Calculations on layered perovskite Sr2RuO4 in I4/mmm with r²SCAN+rVV10 yield a DOS near EF (about ±0.4 eV) of 0.456 states/eV per atom.